compound, case, functional, remark, result
reaction SiH3N(CH3)2* → SiH2N(CH3)2* + H* on Si-terminated PtSi(011) (axes b < a < c) precovered with 3.8 CH2CHCH2 per nm², 1.58 nm² cell, optB88-vdW//rev-vdW-DF2, the same calculation in rev-vdW-DF2 missed its lab check on clean surfaces' barriers, activation energy from the adsorbed reactant 0.43 eV
the reaction Cu(dmap)2* → Cu(CH3N(CH3)CH2CH(CH2)O)(dmap)* + H* on Al-terminated θ-CuAl2(001) precovered with 2.7 CH3CH(CH2)CH3 per nm², "1.83 nm² cell, dmap: 1-dimethylamino-2-propoxide", RPBE//rev-vdW-DF2, "the surface itself rearranges; the layer rearranges into a higher form than its reference, and a lower one may exist; the search may have missed a lower arrangement of the layer", activation energy from the adsorbed reactant 1.74 eV
the reaction AlH3(N(CH3)3)* → AlH2(N(CH3)3)* + H* on Mo(110) precovered with 2.3 acac per nm², "1.75 nm² cell, acac: acetylacetonate", optB88-vdW//rev-vdW-DF2, the same calculation in rev-vdW-DF2 missed its lab check on clean surfaces' barriers; it may split as it lands; the layer has a lower arrangement that the search missed, activation energy from the adsorbed reactant 0.08 eV
surface reaction CCF_ads → CF_ads + C_ads over Ir(100), -, rev-vdW-DF2, this method missed its lab check, activation energy from the adsorbed reactant 0.99 eV
reaction Ir(CO)* → Ir* + CO* on Al/Ir-terminated IrAl(110) precovered with 6.8 Al(CH₃) per nm², 1.02 nm² cell, RPBE//rev-vdW-DF2, "the barrier may be too high, as the path starts above the reactants' lowest state", "activation energy from the adsorbed reactant 3.27 eV; coverage-induced shift of the transition-state energy from its clean-surface value, both relative to the gas phase 0.61 eV"
the reaction CH3CH* → CH3* + CH* on Hf/N-terminated HfN(100), -, optB88-vdW//rev-vdW-DF2, the same calculation in rev-vdW-DF2 missed its lab check, activation energy from the adsorbed reactant 1.85 eV
elementary step HI_ad → H_ad + I_ad on the Rh(111) surface in the presence of 3.0 coadsorbed CH₂CHCH₂ per nm², 1.01 nm² cell, optB88-vdW//rev-vdW-DF2, the same calculation in rev-vdW-DF2 missed its lab check on clean surfaces' barriers; an adsorbed state may be short-lived; the saddle is mainly another motion than the bond's breaking, activation energy from the adsorbed reactant 0.08 eV
the reaction SiHCl3* → SiHCl2* + Cl* on Si-terminated TaSi2(10-12) precovered with 17.7 Ta per nm², 1.53 nm² cell, rev-vdW-DF2, this method missed its lab check on clean surfaces' barriers; an adsorbed state may be short-lived; it may split as it lands; the layer has a lower arrangement that the search missed; the saddle is mainly another motion than the bond's breaking; further bonds break past the saddle, activation energy from the adsorbed reactant 0.03 eV
the reaction SiH2I2* → SiHI2* + H* on Ni/Si-terminated NiSi(111) precovered with 0.6 iPr-dad per nm², "1.54 nm² cell, iPr-dad: 1,4-diisopropyl-1,4-diazabutadiene", optB88-vdW//rev-vdW-DF2, "the same calculation in rev-vdW-DF2 missed its lab check on clean surfaces' barriers; an adsorbed state may be short-lived; a lower path, on which other bonds change too, may exist; further bonds break past the saddle", activation energy from the adsorbed reactant 1.26 eV
reaction Ru(Me-amd)2(CO)2* → Ru(CH3NC(CH3)NCH2)(Me-amd)(CO)2* + H* on Ru(0001) precovered with 23.9 B per nm², "1.59 nm² cell, Me-amd: N,N'-dimethylacetamidinate", r²SCAN+rVV10//rev-vdW-DF2, the same calculation in rev-vdW-DF2 missed its lab check on clean surfaces' barriers; the surface itself rearranges; the saddle has no imaginary mode on a rigid slab; the search may have missed a lower arrangement of the layer, activation energy from the adsorbed reactant 0.82 eV
"cleavage of the N,N'-dimethylacetamidinate ligand from adsorbed AlH(Me-amd) on Al/Ru-terminated RuAl(110) (both fragments remaining adsorbed)", "Me-amd: N,N'-dimethylacetamidinate", rev-vdW-DF2, "this method missed its lab check; only an estimate, as no saddle converged", activation energy from the adsorbed reactant 1.01 eV
the reaction Ni(CH2CHCH2)(Cp)* → Ni(Cp)* + CH2CHCH2* on Ni-terminated δ-Ni2Si(100) (axes b < a < c) precovered with 4.8 I per nm², 1.05 nm² cell, r²SCAN+rVV10//rev-vdW-DF2, the same calculation in rev-vdW-DF2 missed its lab check on clean surfaces' barriers; a lower path may have been missed; DFT didn't follow the whole path, "activation energy from the adsorbed reactant 0.98 eV; apparent activation barrier, referenced to the gas-phase reactant 0.00 eV"
bond scission Si₃H₈* → SiH₃SiH₂SiH₂* + H* on Ru/Si-terminated CsCl-structure RuSi(110) bearing 2.1 coadsorbed trimethylenemethane per nm², "0.97 nm² cell, tmm: trimethylenemethane", optB88-vdW//rev-vdW-DF2, the same calculation in rev-vdW-DF2 missed its lab check on clean surfaces' barriers; an adsorbate has partly split; it may split as it lands, activation energy from the adsorbed reactant 1.19 eV
reaction Ni(CH2CHCH2)(Cp)* → Ni(cyclo[CCHCHCHCH])(CH2CHCH2)* + H* on Si-terminated NiSi2(111) precovered with 15.6 Ni per nm², 1.15 nm² cell, rev-vdW-DF2, this method missed its lab check on clean surfaces' barriers, "activation energy from the adsorbed reactant 1.03 eV; apparent activation barrier, referenced to the gas-phase reactant -1.44 eV"
the reaction AlH3(N(CH3)3)* → AlH3* + N(CH3)3* on Al/Ni-terminated NiAl(110) precovered with 1.2 iPr-dad per nm², "1.64 nm² cell, iPr-dad: 1,4-diisopropyl-1,4-diazabutadiene", rev-vdW-DF2, "this method missed its lab check on clean surfaces' barriers; the barrier may be too high, as the path starts above the reactants' lowest state", "activation energy from the adsorbed reactant 0.93 eV; apparent activation barrier, referenced to the gas-phase reactant -0.85 eV"
the reaction SiClN(C(CH3)(NCH3))(CH3)* → Me-amd* + SiCl* on Sc/Si-terminated ScSi(010) (axes c < a < b), "Me-amd: N,N'-dimethylacetamidinate", optB88-vdW//rev-vdW-DF2, "the same calculation in rev-vdW-DF2 missed its lab check; the barrier may be far too high, as the path may not begin at the reactant's lowest pose", activation energy from the adsorbed reactant 0.61 eV
reaction RhCl(CO)2* → RhCl(CO)* + CO* on Si-terminated MnP-type RhSi(011) (axes b < a < c) precovered with 3.8 N(CH3)2 per nm², 1.58 nm² cell, rev-vdW-DF2, this method missed its lab check on clean surfaces' barriers, "activation energy from the adsorbed reactant 0.97 eV; apparent activation barrier, referenced to the gas-phase reactant -2.36 eV; coverage-induced shift of the transition-state energy from its clean-surface value, both relative to the gas phase 0.65 eV"
cyclo[CH(SiH₂)CHCHCHCH]* → cyclo[CH(SiH)CHCHCHCH]* + H* over Si-terminated HfSi(210) in the b < c < a axis setting, -, RPBE//rev-vdW-DF2, -, activation energy from the adsorbed reactant 0.08 eV
reaction Ta((CH3)3CN)(N(CH3)2)3(NH2)* → Ta((CH3)3CN)(N(CH3)2)3* + NH2* on N-terminated ε-TaN(10-11), -, RPBE//rev-vdW-DF2, -, activation energy from the adsorbed reactant 0.42 eV
fragmentation of adsorbed SiH₂I₂ into adsorbed SiHI₂ and one hydrogen adatom on the Si-terminated (111) face of C54 TiSi₂ precovered with fluorine at an areal density of 15.4 atoms/nm², 1.36 nm² cell, rev-vdW-DF2, "this method missed its lab check on clean surfaces' barriers; the surface itself rearranges; the layer rearranges into a lower form than its reference; the layer has a lower arrangement that the search missed; counts from the reactant's rearranged layer; the top may be too high, as its layer is in a higher form than the reactant's; may include a further rebuilding of the surface", activation energy from the adsorbed reactant 1.21 eV
"Al(CH₃)₂ClI* → Al(CH₃)₂I* + Cl* on D0₂₃-ZrAl₃(110), Al-terminated", -, optB88-vdW//rev-vdW-DF2, the same calculation in rev-vdW-DF2 missed its lab check, activation energy from the adsorbed reactant 0.60 eV
the reaction SiHF2* → SiHF* + F* on Si-terminated ZrSi2(021) (axes c < a < b), -, rev-vdW-DF2, this method missed its lab check, activation energy from the adsorbed reactant 0.97 eV
surface reaction MoNBr₃(ads) → MoNBr₂(ads) + Br(ads) on the Mo/N-terminated (001) plane of β-Mo₂N, -, RPBE//rev-vdW-DF2, -, activation energy from the adsorbed reactant 0.05 eV
decomposition of Al(CH₃)₃* to Al(CH₃)₂* + CH₃* on Cl-covered Al/Rh-terminated RhAl(110) at 5.9 Cl/nm², 1.01 nm² cell, r²SCAN+rVV10//rev-vdW-DF2, "the same calculation in rev-vdW-DF2 missed its lab check on clean surfaces' barriers; the layer rearranges into a higher form than its reference, and a lower one may exist", "activation energy from the adsorbed reactant 0.40 eV; reverse activation energy relative to the separately adsorbed products 0.76 eV; apparent activation barrier, referenced to the gas-phase reactant -0.77 eV"
reaction Si3H8* → SiH3SiH2* + SiH3* on Si-terminated CoSi2(111) precovered with 2.7 Me-amd per nm², "1.49 nm² cell, Me-amd: N,N'-dimethylacetamidinate", rev-vdW-DF2, "this method missed its lab check on clean surfaces' barriers; the layer has a lower arrangement that the search missed; the barrier may be too high, as the path starts above the reactants' lowest state; the layer rearranges into a higher form than its reference, and a lower one may exist", "activation energy from the adsorbed reactant 1.24 eV; apparent activation barrier, referenced to the gas-phase reactant 0.74 eV"
reaction Cu(vtms)* → Cu* + vtms* on Al/Cu-terminated η2-CuAl(001) (axes b < c < a), "vtms: vinyltrimethylsilane, SiC5H12", optB88-vdW//rev-vdW-DF2, the same calculation in rev-vdW-DF2 missed its lab check; DFT didn't follow the whole path, activation energy from the adsorbed reactant 0.36 eV
Ta(CH₃)₃Cl* → Ta(CH₃)₂Cl* + CH₃* on Al-terminated Al₃Ta(110) with 2.9 C₂H₅ nm⁻² preadsorbed, 1.4 nm² cell, optB88-vdW//rev-vdW-DF2, the same calculation in rev-vdW-DF2 missed its lab check on clean surfaces' barriers; the saddle has no imaginary mode on a rigid slab, activation energy from the adsorbed reactant 0.92 eV; reverse activation energy relative to the separately adsorbed products 0.89 eV
reaction Ni(iPr-dad)2* → Ni(iPr-dad)* + iPr-dad* on Al-terminated Ni2Al3(10-11), "iPr-dad: 1,4-diisopropyl-1,4-diazabutadiene", rev-vdW-DF2, "this method missed its lab check; the path may rise further; only an estimate, as no saddle converged", "activation energy from the adsorbed reactant 1.12 eV; apparent activation barrier, referenced to the gas-phase reactant -1.42 eV"
reaction CH* → C* + H* on Si-terminated tetragonal WSi2(112) precovered with 4.8 Cl per nm², 1.24 nm² cell, optB88-vdW//rev-vdW-DF2, the same calculation in rev-vdW-DF2 missed its lab check on clean surfaces' barriers; the surface itself rearranges, "activation energy from the adsorbed reactant 1.86 eV; reverse activation energy relative to the separately adsorbed products 0.63 eV; coverage-induced shift of the transition-state energy from its clean-surface value, both relative to the gas phase -0.03 eV"
*CH₃CH(CH₃)OH → *CH₃CH(CH₃)O + *H on the Si/Ti-terminated Ti₅Si₃(0001) facet, -, optB88-vdW//rev-vdW-DF2, the same calculation in rev-vdW-DF2 missed its lab check; the program warned about an electronic state; the saddle is mainly another motion than the bond's breaking, "activation energy from the adsorbed reactant 0.13 eV; apparent activation barrier, referenced to the gas-phase reactant -1.14 eV"